Calculated properties

With r2SCAN ΔSCF on r2SCAN+rVV10 geometries, we obtain for a surface W atom (bonded to 10 W, and to Cl of the adsorbate; level with the adsorbate-free surface's top heavy atom; one of 4 alike) beside reacted SiH2Cl2 (split into SiH2 (on W) and 2 × Cl (on W)) on bare W(110) (coverage 0.88 per nm²) (remark: its lab check passed, but had no case like this; other products may be lower) a W 4f7/2 BE (vs. E_F, one-point calibration to experiment) of 31.28 eV, a ΔBE(W 4f7/2) vs. the substrate peak of -0.11 eV, a W 4f7/2 core-level shift excluding final-state screening, relative to the same line of the substrate of 0.05 eV and a final-state (screening) contribution to the W 4f7/2 binding energy shift from the substrate line of -0.16 eV.